Crystal	Space group	System	Theory	Remark	Result
monoclinic Ga2O3	-	magnesium-magnesium pair (Mg_Ga–Mg_Ga), charge 0, spin 1, on the Ga site with 4 O at a mean 1.84 Å and the Ga site with 6 O at a mean 2.00 Å, about C1 symmetry, nucleus: O with 3 Ga at 1.87 to 2.02 Å, 3.96 Å from the atom with the most spin	r2SCAN on HSE06 geometries	-	CQ(¹⁷O) 0.68 MHz; net unpaired spin inside the atomic Voronoi polyhedron 0.266 electrons
gas-phase formation of Sn(CH3CH2O)Cl and HCl from SnCl2 and CH3CH2OH by protonolysis	-	-	ωB97X-D3(BJ)	-	length of the newly formed Sn–O bond in the first product 1.95 angstrom; first-product Mayer bond order for the newly created Sn–O bond 0.98; Hirshfeld atomic charge of tin in product 1 0.50 e; H–Cl internuclear separation for the new bond in the second-listed product 1.28 angstrom; Mayer bond order of the second product's new hydrogen–chlorine bond 0.99
adsorbate-free α-Al2O3(0001)	-	ligand transfer O* + PCl3 → O-PCl2* + Cl*, which hands Cl to a top Al atom (originally bonded to 3 O), 1.37 nm² supercell	ωB97M-V//r2SCAN+rVV10	not checked against measurements; other bonds change too	reaction energy relative to the separated reactants -4.96 eV
4H-SiC(000-1) with each top C singly capped by H, 6.1 H per nm² of which are replaced by I	-	0.98 nm² supercell	r2SCAN+rVV10	on the hexagonally stacked one of this polytype's two terraces; this method missed its lab check on level shifts	energy of the highest occupied electronic state in the slab's upper half, with the vacuum level at zero -4.75 eV; LUMO energy of the top half of the slab with respect to the vacuum level -2.78 eV
CH3OH* → CH3O* + H* step on ruthenium(0001) carrying 1.9 preadsorbed 1,3-cyclohexadiene (chd) molecules per nm²	-	1.59 nm² cell, chd: 1,3-cyclohexadiene	harmonic transition-state theory on r2SCAN+rVV10//rev-vdW-DF2	the same calculation in rev-vdW-DF2 missed its lab check on clean surfaces' barriers; any barrier to entering the layer is left out	base-10 logarithm of the reaction probability per incident gas molecule at 300 °C, if not blocked by the layer -1.2
wurtzite GaN	P6_3mc	arsenic-arsenic pair (As_N–As_N), charge +1, spin 1/2, about Cs symmetry, nucleus: Ga with 4 N at 1.93 to 1.95 Å, 5.05 Å from the atom with the most spin, mean of 2 alike	DD-PBE0 on HSE06 geometries	the isotropic part lacks core polarization	⁶⁹Ga isotropic hyperfine coupling 14.3 MHz; ⁶⁹Ga anisotropic hyperfine parameter b (A∥ = a + 2b) 2.92 MHz
amorphous mixed oxide of indium, gallium and zinc in the atomic proportions 3:1:1	-	O atom (bonded to 1 In, 1 Ga and 2 Zn; 3.80 Å from the defect) at interstitial H (charge -1; as a hydroxyl; nearest metals Zn at 2.3 Å, In at 2.4 Å, In at 2.5 Å, In at 3.0 Å and In at 3.2 Å)	HSE06 on r2SCAN geometries	such values missed their lab check; a learned potential made the glass; it may ionize in a larger cell; metals trap two of the electrons, and in HSE06 such forms are almost never as stable as charge +1	C_Q(¹⁷O) -2.48 MHz
Si2H6* → SiH3SiH2* + H* on Co/Si-terminated CoSi(100) with 2.6 acac per nm²	-	1.56 nm² cell, acac: acetylacetonate	rev-vdW-DF2	this method missed its lab check on clean surfaces' barriers	Ea,rev (from separately adsorbed products) 0.66 eV; ETS relative to the gas-phase reactant -0.36 eV
amorphous mixed oxide of indium, gallium and zinc in the atomic proportions 2:3:1	-	O atom (of a hydroxyl; neighbours Ga at 1.89 Å (which has 5 O), In at 2.10 Å (6 O), Zn at 2.27 Å (5 O); H at 0.990 Å; 0.99 Å from the defect) at interstitial H (charge +1; as a hydroxyl; nearest metals Ga at 2.4 Å, Ga at 2.5 Å, Ga at 2.6 Å, In at 2.8 Å and Zn at 2.8 Å), broadened by 1 eV, energy scale aligned to the experimental peak of ZnO	LAK with a full core hole on r2SCAN geometries	such values missed their lab check; a learned potential made the glass	O K-edge absorption threshold (taken at a cross-section of 0.25 Mb) 533.95 eV; centroid energy of the O K-edge absorption spectrum between 528 and 548 eV 540.07 eV; position of the 1st of 2 absorption peaks at the O K edge 536.5 eV; O K-edge XAS peak position (peak 2 of 2) 539.9 eV
aqueous-phase [V(C6H5O7)(H2O)3]	-	octahedral, triplet, ligand bound by 1 alcohol O and 2 carboxyl O, protonated at carboxyl O; ligand, in any protonation state: citrate	ωB97M-V/SMD//B3LYP-D4 with no outer waters	-	V charge in Knizia's intrinsic atomic orbital scheme 1.45 e; intrinsic atomic orbital (IAO) charge of the citrato ligand -1.97 e; average IAO charge per water ligand 0.17 e; intrinsic atomic orbital (IAO) charge of the most positive hydrogen 0.448 e; Nα − Nβ on V 1.98
TaC	Fm-3m	interstitial Br, Br takes a site of C and pushes that atom out, under 1 bar of Br2, if no compound forms	r2SCAN+rVV10 on rescaled r2SCAN geometries	not checked against measurements; the small cell strains the interstitial, raising its energy	log₁₀ solubility of Br (Br/host atomic ratio) at 100 °C -144.3; log₁₀ solubility of Br (Br/host atomic ratio) at 400 °C -81.9; log₁₀ solubility of Br (Br/host atomic ratio) at 800 °C -52.9
a 3-atom Mg cluster on bare rutile TiO2(110)	-	unreacted with the surface	DFT-PBEsol	the same calculation in r2SCAN+rVV10 missed its lab check; the program warned about an electronic state; depends on the slab's thickness	heaped or upright minus flat-lying energy difference 0.91 eV